Rb2GeF6 (P-3m1, no. 164) by r2SCAN shifted to the HSE06 gap -> absorption threshold for vertical transitions at α = 1 μm⁻¹ 9.02 eV, calculated absorption onset energy minus bandgap 0.33 eV, absorption threshold for vertical transitions at α = 10 μm⁻¹ 9.48 eV, linear absorption coefficient (direct transitions, 589 nm) 0.00 per μm, ideal PCE at 0.5 μm absorber thickness (direct transitions only) 0.0 %
CdCs4Sb2Cl12 (R-3m, no. 166) by r2SCAN+rVV10 shifted to the HSE06 gap -> absorption threshold for vertical transitions at α = 1 μm⁻¹ 3.49 eV, calculated absorption onset energy minus bandgap 0.24 eV, absorption threshold for vertical transitions at α = 10 μm⁻¹ 3.77 eV, linear absorption coefficient (direct transitions, 589 nm) 0.00 per μm, ideal PCE at 0.5 μm absorber thickness (direct transitions only) 1.4 %
CrLi4F6 (P21/c, no. 14) by r2SCAN+U shifted to the HSE06 gap -> absorption threshold for vertical transitions at α = 1 μm⁻¹ 6.46 eV, calculated absorption onset energy minus bandgap 1.91 eV, absorption threshold for vertical transitions at α = 10 μm⁻¹ 9.33 eV, linear absorption coefficient (direct transitions, 589 nm) 0.00 per μm, ideal PCE at 0.5 μm absorber thickness (direct transitions only) 0.0 %
KAg3Mn(CN)6 (P312) by r2SCAN shifted to the HSE06 gap -> absorption threshold for vertical transitions at α = 1 μm⁻¹ 3.26 eV, calculated absorption onset energy minus bandgap 0.02 eV, absorption threshold for vertical transitions at α = 10 μm⁻¹ 4.19 eV, linear absorption coefficient (direct transitions, 589 nm) 0.00 per μm, ideal PCE at 0.5 μm absorber thickness (direct transitions only) 2.1 %
TiCrYO5 (Pbam, no. 55) by r2SCAN+U shifted to the HSE06 gap -> absorption threshold for vertical transitions at α = 1 μm⁻¹ 4.21 eV, calculated absorption onset energy minus bandgap 0.21 eV, absorption threshold for vertical transitions at α = 10 μm⁻¹ 4.51 eV, linear absorption coefficient (direct transitions, 589 nm) 0.00 per μm, ideal PCE at 0.5 μm absorber thickness (direct transitions only) 0.0 %
LuRbF4 (Cmcm, no. 63) by r2SCAN shifted to the HSE06 gap -> absorption threshold for vertical transitions at α = 1 μm⁻¹ 8.32 eV, calculated absorption onset energy minus bandgap 0.18 eV, absorption threshold for vertical transitions at α = 10 μm⁻¹ 10.35 eV, linear absorption coefficient (direct transitions, 589 nm) 0.00 per μm, ideal PCE at 0.5 μm absorber thickness (direct transitions only) 0.0 %
C7H6N2O5 (Cc, no. 9) by r2SCAN+rVV10 shifted to the HSE06 gap -> absorption threshold for vertical transitions at α = 1 μm⁻¹ 3.69 eV, calculated absorption onset energy minus bandgap 0.01 eV, absorption threshold for vertical transitions at α = 10 μm⁻¹ 3.71 eV, linear absorption coefficient (direct transitions, 589 nm) 0.00 per μm, ideal PCE at 0.5 μm absorber thickness (direct transitions only) 0.6 %
C10H6N4O4 (P21/c) by r2SCAN+rVV10 shifted to the HSE06 gap -> absorption threshold for vertical transitions at α = 1 μm⁻¹ 3.09 eV, calculated absorption onset energy minus bandgap 0.00 eV, absorption threshold for vertical transitions at α = 10 μm⁻¹ 3.35 eV, linear absorption coefficient (direct transitions, 589 nm) 0.00 per μm, ideal PCE at 0.5 μm absorber thickness (direct transitions only) 3.5 %
LiY3GeS7 (P63) by r2SCAN shifted to the HSE06 gap -> absorption threshold for vertical transitions at α = 1 μm⁻¹ 3.40 eV, calculated absorption onset energy minus bandgap 0.28 eV, absorption threshold for vertical transitions at α = 10 μm⁻¹ 3.82 eV, linear absorption coefficient (direct transitions, 589 nm) 0.00 per μm, ideal PCE at 0.5 μm absorber thickness (direct transitions only) 1.7 %
CoPt(NH3)4(C2O4)2·4H2O (I222, no. 23) by r2SCAN+U+rVV10 shifted to the HSE06 gap -> absorption threshold for vertical transitions at α = 1 μm⁻¹ 4.52 eV, calculated absorption onset energy minus bandgap 0.03 eV, absorption threshold for vertical transitions at α = 10 μm⁻¹ 4.57 eV, linear absorption coefficient (direct transitions, 589 nm) 0.00 per μm, ideal PCE at 0.5 μm absorber thickness (direct transitions only) 0.0 %
PbCd2F6 (C2/m) by r2SCAN shifted to the HSE06 gap -> absorption threshold for vertical transitions at α = 1 μm⁻¹ 5.60 eV, calculated absorption onset energy minus bandgap 1.06 eV, absorption threshold for vertical transitions at α = 10 μm⁻¹ 5.88 eV, linear absorption coefficient (direct transitions, 589 nm) 0.00 per μm, ideal PCE at 0.5 μm absorber thickness (direct transitions only) 0.0 %
Sn2CaBaO6 (Pmc21, no. 26) by r2SCAN shifted to the HSE06 gap -> absorption threshold for vertical transitions at α = 1 μm⁻¹ 3.80 eV, calculated absorption onset energy minus bandgap 0.47 eV, absorption threshold for vertical transitions at α = 10 μm⁻¹ 4.32 eV, linear absorption coefficient (direct transitions, 589 nm) 0.00 per μm, ideal PCE at 0.5 μm absorber thickness (direct transitions only) 0.5 %
AgHfO5P (C2/c, no. 15) by r2SCAN shifted to the HSE06 gap -> absorption threshold for vertical transitions at α = 1 μm⁻¹ 5.32 eV, calculated absorption onset energy minus bandgap 0.70 eV, absorption threshold for vertical transitions at α = 10 μm⁻¹ 6.01 eV, linear absorption coefficient (direct transitions, 589 nm) 0.00 per μm, ideal PCE at 0.5 μm absorber thickness (direct transitions only) 0.0 %
Pb4IF7 (Cmcm, no. 63) by r2SCAN shifted to the HSE06 gap + spin-orbit coupling -> absorption threshold for vertical transitions at α = 1 μm⁻¹ 3.62 eV, calculated absorption onset energy minus bandgap 0.20 eV, absorption threshold for vertical transitions at α = 10 μm⁻¹ 3.96 eV, linear absorption coefficient (direct transitions, 589 nm) 0.00 per μm, ideal PCE at 0.5 μm absorber thickness (direct transitions only) 0.7 %
CaLiCs2Cl5 (Cmc21, no. 36) by r2SCAN+rVV10 shifted to the HSE06 gap -> absorption threshold for vertical transitions at α = 1 μm⁻¹ 6.68 eV, calculated absorption onset energy minus bandgap 0.23 eV, absorption threshold for vertical transitions at α = 10 μm⁻¹ 7.48 eV, linear absorption coefficient (direct transitions, 589 nm) 0.00 per μm, ideal PCE at 0.5 μm absorber thickness (direct transitions only) 0.0 %
C14H4N2O8Zn2 (P42/mnm, no. 136) by r2SCAN+rVV10 shifted to the HSE06 gap -> absorption threshold for vertical transitions at α = 1 μm⁻¹ 4.53 eV, calculated absorption onset energy minus bandgap 0.51 eV, absorption threshold for vertical transitions at α = 10 μm⁻¹ 4.59 eV, linear absorption coefficient (direct transitions, 589 nm) 0.00 per μm, ideal PCE at 0.5 μm absorber thickness (direct transitions only) 0.0 %
BiMoO4Cl (C2/m) by r2SCAN shifted to the HSE06 gap -> absorption threshold for vertical transitions at α = 1 μm⁻¹ 4.52 eV, calculated absorption onset energy minus bandgap 0.19 eV, absorption threshold for vertical transitions at α = 10 μm⁻¹ 4.74 eV, linear absorption coefficient (direct transitions, 589 nm) 0.00 per μm, ideal PCE at 0.5 μm absorber thickness (direct transitions only) 0.0 %
C12H14O2 (P-1, no. 2) by r2SCAN+rVV10 shifted to the HSE06 gap -> absorption threshold for vertical transitions at α = 1 μm⁻¹ 5.70 eV, calculated absorption onset energy minus bandgap 0.02 eV, absorption threshold for vertical transitions at α = 10 μm⁻¹ 6.43 eV, linear absorption coefficient (direct transitions, 589 nm) 0.00 per μm, ideal PCE at 0.5 μm absorber thickness (direct transitions only) 0.0 %
AlAgTl2Cl6 (P-3m1, no. 164) by r2SCAN+rVV10 shifted to the HSE06 gap -> absorption threshold for vertical transitions at α = 1 μm⁻¹ 4.86 eV, calculated absorption onset energy minus bandgap 0.23 eV, absorption threshold for vertical transitions at α = 10 μm⁻¹ 5.11 eV, linear absorption coefficient (direct transitions, 589 nm) 0.00 per μm, ideal PCE at 0.5 μm absorber thickness (direct transitions only) 0.0 %
PuK3F6 (P21/c, no. 14) by r2SCAN shifted to the HSE06 gap -> absorption threshold for vertical transitions at α = 1 μm⁻¹ 5.93 eV, calculated absorption onset energy minus bandgap 2.24 eV, absorption threshold for vertical transitions at α = 10 μm⁻¹ 6.24 eV, linear absorption coefficient (direct transitions, 589 nm) 0.00 per μm, ideal PCE at 0.5 μm absorber thickness (direct transitions only) 0.0 %
VCrMnO4 (Imma, no. 74) by r2SCAN+U shifted to the HSE06 gap -> absorption threshold for vertical transitions at α = 1 μm⁻¹ 2.93 eV, calculated absorption onset energy minus bandgap 0.30 eV, absorption threshold for vertical transitions at α = 10 μm⁻¹ 3.00 eV, linear absorption coefficient (direct transitions, 589 nm) 0.00 per μm, ideal PCE at 0.5 μm absorber thickness (direct transitions only) 4.5 %
Tm2Te4SO14 (P-1, no. 2) by r2SCAN shifted to the HSE06 gap (remark: 4f levels left out) -> absorption threshold for vertical transitions at α = 1 μm⁻¹ 4.99 eV, calculated absorption onset energy minus bandgap 0.12 eV, absorption threshold for vertical transitions at α = 10 μm⁻¹ 5.27 eV, linear absorption coefficient (direct transitions, 589 nm) 0.00 per μm, ideal PCE at 0.5 μm absorber thickness (direct transitions only) 0.0 %
K2MnCl4·2H2O (I-42m, no. 121) by r2SCAN+U shifted to the HSE06 gap -> absorption threshold for vertical transitions at α = 1 μm⁻¹ 5.97 eV, calculated absorption onset energy minus bandgap 0.92 eV, absorption threshold for vertical transitions at α = 10 μm⁻¹ 6.72 eV, linear absorption coefficient (direct transitions, 589 nm) 0.00 per μm, ideal PCE at 0.5 μm absorber thickness (direct transitions only) 0.0 %
BaCo2(PO4)2 (P21/c) by r2SCAN+U shifted to the HSE06 gap -> absorption threshold for vertical transitions at α = 1 μm⁻¹ 5.12 eV, calculated absorption onset energy minus bandgap 0.13 eV, absorption threshold for vertical transitions at α = 10 μm⁻¹ 6.15 eV, linear absorption coefficient (direct transitions, 589 nm) 0.00 per μm, ideal PCE at 0.5 μm absorber thickness (direct transitions only) 0.0 %
Cr3NdCs3O12 (C2/c, no. 15) by r2SCAN shifted to the HSE06 gap (remark: 4f levels left out) -> absorption threshold for vertical transitions at α = 1 μm⁻¹ 4.12 eV, calculated absorption onset energy minus bandgap 0.09 eV, absorption threshold for vertical transitions at α = 10 μm⁻¹ 4.64 eV, linear absorption coefficient (direct transitions, 589 nm) 0.00 per μm, ideal PCE at 0.5 μm absorber thickness (direct transitions only) 0.0 %
MgS2O7 (P-1, no. 2) by r2SCAN shifted to the HSE06 gap -> absorption threshold for vertical transitions at α = 1 μm⁻¹ 8.87 eV, calculated absorption onset energy minus bandgap 1.00 eV, absorption threshold for vertical transitions at α = 10 μm⁻¹ 9.34 eV, linear absorption coefficient (direct transitions, 589 nm) 0.00 per μm, ideal PCE at 0.5 μm absorber thickness (direct transitions only) 0.0 %
ZrK2O3 (Pnma, no. 62) by r2SCAN shifted to the HSE06 gap -> absorption threshold for vertical transitions at α = 1 μm⁻¹ 5.74 eV, calculated absorption onset energy minus bandgap 0.46 eV, absorption threshold for vertical transitions at α = 10 μm⁻¹ 6.17 eV, linear absorption coefficient (direct transitions, 589 nm) 0.00 per μm, ideal PCE at 0.5 μm absorber thickness (direct transitions only) 0.0 %
NO2TaF6 (Cmmm, no. 65) by r2SCAN+rVV10 shifted to the HSE06 gap -> absorption threshold for vertical transitions at α = 1 μm⁻¹ 6.25 eV, calculated absorption onset energy minus bandgap 0.19 eV, absorption threshold for vertical transitions at α = 10 μm⁻¹ 6.74 eV, linear absorption coefficient (direct transitions, 589 nm) 0.00 per μm, ideal PCE at 0.5 μm absorber thickness (direct transitions only) 0.0 %
Al2FeSe3S (P1, no. 1) by r2SCAN shifted to the HSE06 gap -> absorption threshold for vertical transitions at α = 1 μm⁻¹ 3.10 eV, calculated absorption onset energy minus bandgap 0.19 eV, absorption threshold for vertical transitions at α = 10 μm⁻¹ 4.58 eV, linear absorption coefficient (direct transitions, 589 nm) 0.00 per μm, ideal PCE at 0.5 μm absorber thickness (direct transitions only) 2.5 %
Li6I5Br (C2/m, no. 12) by r2SCAN shifted to the HSE06 gap + spin-orbit coupling -> absorption threshold for vertical transitions at α = 1 μm⁻¹ 5.21 eV, calculated absorption onset energy minus bandgap 0.39 eV, absorption threshold for vertical transitions at α = 10 μm⁻¹ 5.61 eV, linear absorption coefficient (direct transitions, 589 nm) 0.00 per μm, ideal PCE at 0.5 μm absorber thickness (direct transitions only) 0.0 %
RhLuLa2O6 (P21/c, no. 14) by r2SCAN shifted to the HSE06 gap -> absorption threshold for vertical transitions at α = 1 μm⁻¹ 3.93 eV, calculated absorption onset energy minus bandgap 0.24 eV, absorption threshold for vertical transitions at α = 10 μm⁻¹ 4.29 eV, linear absorption coefficient (direct transitions, 589 nm) 0.00 per μm, ideal PCE at 0.5 μm absorber thickness (direct transitions only) 0.1 %
C17H12ClNO5 (P-1, no. 2) by r2SCAN+rVV10 shifted to the HSE06 gap -> absorption threshold for vertical transitions at α = 1 μm⁻¹ 3.80 eV, calculated absorption onset energy minus bandgap 0.12 eV, absorption threshold for vertical transitions at α = 10 μm⁻¹ 3.83 eV, linear absorption coefficient (direct transitions, 589 nm) 0.00 per μm, ideal PCE at 0.5 μm absorber thickness (direct transitions only) 0.3 %